Computed values

bare W(110), Cl atom (bonded to Zr, and to 3 W of the surface) of intact adsorbed ZrCl4, coverage 0.88 per nm² / r²SCAN ΔSCF on r²SCAN+rVV10 geometries (remark: not checked against measurements; partly dissociated, with a bond stretched by over 18%) / Cl 2p3/2 binding energy shift relative to Cl bonded to Zr in gas-phase ZrCl4 (work function of the adsorbate-free surface added) -1.41 eV / Cl 2p3/2 BE shift, initial-state part (adsorbate-free surface WF added, reference: Cl bonded to Zr in gas-phase ZrCl4) 1.48 eV / Cl 2p3/2 BE shift due to final-state effects, referenced to Cl bound to Zr in ZrCl4 vapor (WF of the adsorbate-free surface added to the BE) -2.89 eV
(101) surface of α-cristobalite SiO2 bearing 2.4 trimethylsiloxy and 2.4 OH groups per square nanometer, Cl atom (bonded to Sn; Cl-Sn 2.33 Å; one of 3 alike) of intact adsorbed SnCl4, coverage 0.61 per nm² / HSE06 ΔSCF on r²SCAN+rVV10 geometries (remark: not checked against measurements; one of several forms of this termination) / Cl 2p3/2 binding energy minus that of Cl bonded to Sn in gaseous SnCl4 -1.83 eV
fluorinated monoclinic HfO2(-111), with 18.3 F per nm², Cl atom (bonded to Al, and to Hf of the surface) of intact adsorbed AlCl3, coverage 0.76 per nm² / HSE06 ΔSCF on r²SCAN+rVV10 geometries (remark: not checked against measurements; the surface is metastable, as it has a lower form; a bond of the surface opens) / Cl 2p3/2 binding energy minus that of Cl bonded to Al in gaseous AlCl3 0.29 eV
amorphous Al2O3 with 7.2 F atoms/nm², Cl atom (bonded to Cl) of intact adsorbed Cl2, coverage 0.90 per nm² / HSE06 ΔSCF on r²SCAN+rVV10 geometries (remark: not checked against measurements; one small patch, and a learned potential made the glass; the surface is metastable, as it has a lower form; less sure, as electrons probably drifted into a level that the hole pulls down) / Cl 2p3/2 core-level shift (CLS) from Cl bonded to Cl in the free Cl2 molecule -0.44 eV
clean rutile TiO2(110) surface, Cl atom (bonded to Ti of the surface) of the adsorbed product of the step TiCl4 → TiCl3* + Cl*, coverage 0.87 per nm² / PBEsol ΔSCF on r²SCAN+rVV10 geometries (remark: not checked against measurements; the product may have lower forms) / Cl 2p3/2 binding energy minus that of Cl bonded to Ti in gaseous TiCl4 -2.11 eV
clean Mo(110), Cl atom (in Cl3OW; bonded to W) of reacted WOCl4 (split into Cl3OW (on Mo) and Cl (on Mo)), coverage 0.89 per nm² / RPBE ΔSCF on r²SCAN+rVV10 geometries (remark: not checked against measurements; other products may be lower) / Cl 2p3/2 binding energy shift relative to Cl bonded to W in gas-phase WOCl4 (work function of the adsorbate-free surface added) -2.86 eV
uncovered (111) face of CoSi2 with a terminal silicon–cobalt–silicon trilayer, Cl atom (bonded to P; one of 3 alike) of intact adsorbed PCl3, coverage 0.91 per nm² / r²SCAN ΔSCF on r²SCAN+rVV10 geometries (remark: not checked against measurements; at best metastable, as a reacted form is lower) / Cl 2p3/2 binding energy shift relative to Cl bonded to P in gas-phase PCl3 (work function of the adsorbate-free surface added) -2.09 eV / Cl 2p3/2 BE shift, initial-state part (adsorbate-free surface WF added, reference: Cl bonded to P in gas-phase PCl3) 0.29 eV / Cl 2p3/2 BE shift due to final-state effects, referenced to Cl bound to P in PCl3 vapor (WF of the adsorbate-free surface added to the BE) -2.38 eV
NH2- and H-passivated Si(100)-2×1 (one of each per dimer, NH2 lining one side of the row and H the other), Cl atom (bonded to Si; Cl-Si 2.11 Å; one of 3 alike) of intact adsorbed SiCl4, coverage 0.85 per nm² / r²SCAN ΔSCF on r²SCAN+rVV10 geometries (remark: not checked against measurements) / Cl 2p3/2 binding energy minus that of Cl bonded to Si in gaseous SiCl4 -3.08 eV / Cl 2p3/2 BE shift, initial-state part (reference: Cl bonded to Si in gas-phase SiCl4) -1.23 eV / Cl 2p3/2 BE shift due to final-state effects, referenced to Cl bound to Si in SiCl4 vapor -1.85 eV
clean Cu(100), Cl atom (in Cl5Si2; bonded to Si; Cl-Si 2.08 Å) of reacted Si2Cl6 (split into Cl5Si2 (on Cu) and Cl (on Cu)), coverage 0.99 per nm² / r²SCAN ΔSCF on r²SCAN+rVV10 geometries (remark: not checked against measurements; other products may be lower) / Cl 2p3/2 binding energy shift relative to Cl bonded to Si in gas-phase Si2Cl6 (work function of the adsorbate-free surface added) -2.04 eV / Cl 2p3/2 BE shift, initial-state part (adsorbate-free surface WF added, reference: Cl bonded to Si in gas-phase Si2Cl6) 0.23 eV / Cl 2p3/2 BE shift due to final-state effects, referenced to Cl bound to Si in Si2Cl6 vapor (WF of the adsorbate-free surface added to the BE) -2.27 eV
clean Ir(111), Cl atom (bonded to Nb, and to Ir of the surface; one of 4 alike) of intact adsorbed NbCl5, coverage 0.98 per nm² / RPBE ΔSCF on r²SCAN+rVV10 geometries (remark: not checked against measurements) / ΔEB(Cl 2p3/2) + Φ(adsorbate-free surface), relative to the average over 5 Cl bonded to Nb in gaseous NbCl5 -2.18 eV
clean C54-TiSi2(001), Cl atom (bonded to Mo) of intact adsorbed MoOCl4, coverage 0.64 per nm² / r²SCAN ΔSCF on r²SCAN+rVV10 geometries (remark: not checked against measurements; the thin slab distorts; the surface is metastable, as it has a lower form; partly dissociated, with a bond stretched by over 18%; at best metastable, as a reacted form is lower; a charge-transfer final state, so the main line may lie higher) / Cl 2p3/2 binding energy shift relative to Cl bonded to Mo in gas-phase MoOCl4 (work function of the adsorbate-free surface added) -5.06 eV / Cl 2p3/2 BE shift due to final-state effects, referenced to Cl bound to Mo in MoOCl4 vapor (WF of the adsorbate-free surface added to the BE) -1.78 eV
clean p(2×2)-reconstructed Si0.5Ge0.5(100) surface with asymmetric dimers, Cl atom (bonded to Mo) of intact adsorbed MoO2Cl2, coverage 0.82 per nm² / HSE06 ΔSCF on r²SCAN+rVV10 geometries (remark: not checked against measurements; one random arrangement of the alloy; at best metastable, as a reacted form is lower; less sure, as electrons probably drifted into a level that the hole pulls down) / Cl 2p3/2 binding energy minus that of Cl bonded to Mo in gaseous MoO2Cl2 -3.21 eV